With PBE+D3(BJ), we obtain for Hf3ZrS8 [C2/m] (+1% uniaxial strain along [001]) a longest distance from Hf to its first shell of neighbours of 2.546 Å and a mean transverse strain of -0.171 %.